formula & system & method & remark & result \\
\hline
a-In–Ga–Zn–O with cation ratio In:Ga:Zn = 1:4:1 & O atom (bonded to 1 In, 1 Ga and 1 Zn; 3.71 Å from the defect) at interstitial H (charge -1; as a hydroxyl; nearest metals Ga at 2.5 Å, Ga at 2.7 Å, In at 2.7 Å, In at 2.7 Å and Zn at 2.8 Å) & HSE06 on r2SCAN geometries & such values missed their lab check; a learned potential made the glass; metals trap two of the electrons, and in HSE06 such forms are almost never as stable as charge +1; includes a lasting rearrangement of the glass & ¹⁷O quadrupole coupling C_Q (eQV_zz/h) 5.20 MHz \\
a-In–Ga–Zn–O with cation ratio In:Ga:Zn = 2:1:3 & O atom (bonded to 2 In and 2 Zn; 2.55 Å from the defect) at interstitial H (charge -1; as H on metal; nearest metals Ga at 1.6 Å, In at 1.9 Å, Zn at 2.7 Å, Zn at 3.0 Å and Ga at 3.2 Å) & LAK on r2SCAN geometries & such values missed their lab check; a learned potential made the glass; usually not the lowest form at this charge & ¹⁷O quadrupole coupling C_Q (eQV_zz/h) 2.24 MHz \\
amorphous Ga-Zn mixed oxide with a molar Ga-to-Zn ratio of 2:1 & O atom (bonded to 2 Ga and 1 Zn; 3.87 Å from the defect) at an O vacancy with one H 4.1 Å away (charge -1; as H on metal; the missing O was bonded to 2 Ga and 1 Zn; the metals nearest to the vacant site are Zn at 1.3 Å, Ga at 1.4 Å, Ga at 2.5 Å, Ga at 3.3 Å and Ga at 3.7 Å) & LAK on r2SCAN geometries & such values missed their lab check; a learned potential made the glass; metals trap two of the electrons; includes a lasting rearrangement of the glass & ¹⁷O quadrupole coupling C_Q (eQV_zz/h) 5.67 MHz \\
amorphous In-Ga mixed oxide with a molar In-to-Ga ratio of 1:2 & O atom (bonded to 2 In and 1 Ga; 3.79 Å from the defect) at an O vacancy (charge +2; the missing O was bonded to 3 In and 1 Ga; nearest metals Ga at 2.3 Å, In at 2.3 Å, In at 2.4 Å, In at 2.7 Å and Ga at 2.9 Å) & LAK on r2SCAN geometries & such values missed their lab check; a learned potential made the glass & ¹⁷O quadrupole coupling C_Q (eQV_zz/h) 4.57 MHz \\
a-In–Ga–Zn–O with cation ratio In:Ga:Zn = 2:3:1 & O atom (bonded to 3 Ga at 1.86 to 1.93 Å), sample 7, generated by quenching, no defect introduced & r2SCAN with semicore states & such values missed their lab check; a learned potential made the glass & ¹⁷O quadrupole coupling C_Q (eQV_zz/h) 4.91 MHz \\
amorphous In-Ga mixed oxide with a molar In-to-Ga ratio of 2:1 & O atom (bonded to 4 In at 2.08 to 2.24 Å), sample 5, generated by quenching, no defect introduced & r2SCAN with semicore states & such values missed their lab check; a learned potential made the glass & ¹⁷O quadrupole coupling C_Q (eQV_zz/h) 2.31 MHz \\
amorphous Ga-Zn oxide (Ga:Zn = 1:2) & O atom (bonded to 2 Ga and 2 Zn; 2.93 Å from the defect) at an O vacancy holding two H (charge 0; as two H on metals; the missing O was bonded to 2 Ga and 1 Zn; nearest metals Zn at 1.7 Å, Ga at 2.3 Å, Ga at 2.3 Å, Zn at 3.4 Å and Ga at 3.4 Å) & r2SCAN & such values missed their lab check; a learned potential made the glass & ¹⁷O quadrupole coupling C_Q (eQV_zz/h) -1.48 MHz; quadrupolar asymmetry 0.66 \\
a-In$_2$O$_3$ & O atom (bonded to 4 In; to 3 In without the defect; 3.81 Å from the defect) at interstitial H (charge -1; as a hydroxyl; nearest metals In at 2.6 Å, In at 2.7 Å, In at 2.9 Å, In at 3.2 Å and In at 3.2 Å) & r2SCAN & such values missed their lab check; a learned potential made the glass; metals trap two of the electrons, and in HSE06 such forms are almost never as stable as charge +1; includes a lasting rearrangement of the glass & ¹⁷O quadrupole coupling C_Q (eQV_zz/h) 1.32 MHz; quadrupolar asymmetry 0.22 \\
amorphous In-Ga-Zn oxide (In:Ga:Zn = 5:1:6) & O atom (bonded to 3 In and 1 Zn; 3.22 Å from the defect) at an O vacancy (charge 0; the missing O was bonded to 1 In and 3 Zn; nearest metals In at 1.8 Å, Zn at 1.9 Å, Zn at 2.1 Å, Zn at 2.7 Å and Zn at 3.7 Å) & LAK on r2SCAN geometries & such values missed their lab check; a learned potential made the glass & ¹⁷O quadrupole coupling C_Q (eQV_zz/h) 1.84 MHz \\
amorphous In-Ga mixed oxide with a molar In-to-Ga ratio of 1:1 & O atom (bonded to 1 In and 2 Ga; 2.12 Å from the defect) at an O vacancy holding one H (charge +1; as H on metal; the missing O was bonded to 3 Ga; nearest metals Ga at 1.7 Å, Ga at 2.0 Å, Ga at 2.3 Å, Ga at 3.3 Å and In at 3.5 Å) & HSE06 on r2SCAN geometries & such values missed their lab check; a learned potential made the glass & ¹⁷O quadrupole coupling C_Q (eQV_zz/h) 5.97 MHz \\
amorphous Ga-Zn oxide (Ga:Zn = 5:1) & O atom (bonded to 2 Ga and 1 Zn; 2.84 Å from the defect) at interstitial H (charge -1; as H on metal; nearest metals Ga at 1.5 Å, Ga at 2.4 Å, Ga at 2.6 Å, Ga at 3.0 Å and Ga at 3.1 Å) & HSE06 on r2SCAN geometries & such values missed their lab check; a learned potential made the glass; usually not the lowest form at this charge & ¹⁷O quadrupole coupling C_Q (eQV_zz/h) 5.10 MHz \\
amorphous InGaZnO$_4$ with a low mass density of 5.24 g cm⁻³ & O atom (bonded to 2 In and 2 Zn; 3.36 Å from the defect) at an O vacancy with one H 2.5 Å away (charge -1; as H on metal; the missing O was bonded to 2 In and 2 Zn; the metals nearest to the vacant site are In at 1.7 Å, Zn at 1.8 Å, In at 2.1 Å, Zn at 2.3 Å and Ga at 3.4 Å) & r2SCAN & such values missed their lab check; a learned potential made the glass; it may ionize in a larger cell; metals trap two of the electrons, and in HSE06 such forms are almost never as stable as charge +1 & ¹⁷O quadrupole coupling C_Q (eQV_zz/h) 2.01 MHz; quadrupolar asymmetry 0.73 \\
a-In–Ga–Zn–O with cation ratio In:Ga:Zn = 1:3:6 & O atom (bonded to 1 In, 2 Ga and 1 Zn at 1.92 to 2.21 Å), sample 5, generated by quenching, no defect introduced & r2SCAN with semicore states & such values missed their lab check; a learned potential made the glass & ¹⁷O quadrupole coupling C_Q (eQV_zz/h) -2.20 MHz \\
amorphous In-Zn mixed oxide with a molar In-to-Zn ratio of 5:1 & O atom (bonded to 2 In and 1 Zn at 1.92 to 2.07 Å), sample 4, generated by quenching, no defect introduced & r2SCAN with semicore states & such values missed their lab check; a learned potential made the glass & ¹⁷O quadrupole coupling C_Q (eQV_zz/h) 4.90 MHz \\
a-In–Ga–Zn–O with cation ratio In:Ga:Zn = 1:2:1 & O atom (bonded to 1 In and 2 Ga at 1.83 to 2.13 Å), sample 8, generated by quenching, no defect introduced & LAK on r2SCAN geometries & such values missed their lab check; a learned potential made the glass & ¹⁷O quadrupole coupling C_Q (eQV_zz/h) 5.41 MHz \\
amorphous In-Zn mixed oxide with a molar In-to-Zn ratio of 1:2 & O atom (bonded to 1 In and 3 Zn; 2.96 Å from the defect) at interstitial H (charge -1; as a hydroxyl; nearest metals Zn at 2.2 Å, Zn at 2.4 Å, Zn at 2.5 Å, Zn at 2.5 Å and Zn at 2.6 Å) & r2SCAN & such values missed their lab check; a learned potential made the glass; it may ionize in a larger cell; metals trap two of the electrons, and in HSE06 such forms are almost never as stable as charge +1; includes a lasting rearrangement of the glass & ¹⁷O quadrupole coupling C_Q (eQV_zz/h) -2.70 MHz; quadrupolar asymmetry 0.86 \\